Computed values

Q: What does r2SCAN+rVV10 give for the etch step (*Ge)2(*GeCl)GeCl + Cl2(g) → (*Ge)(*GeCl)GeCl2 + *GeCl (Cl2 breaking the Ge-Ge back bond) on Cl-terminated Ge(100)-(2×1), one Cl per dimer atom (1.28 nm² supercell)?
A: The length of the new Ge-Cl bond in the product (shorter of two) is 2.18 Å and the length of the new Ge-Cl bond in the product (longer of two) is 2.24 Å.

Q: What does r2SCAN+rVV10 give for the etch step (*Ge)2(*SiH)GeH + HCl(g) → (*Ge)(*SiH)GeHCl + *GeH (HCl breaking the Ge-Ge back bond) on Si0.5Ge0.5(100)-(2×1), with one H on each dimer atom (1.22 nm² cell) (remark: one random arrangement of the alloy)?
A: The d(Ge–Cl) of the new bond in the product is 2.19 Å and the d(Ge–H) of the new bond in the product is 1.53 Å.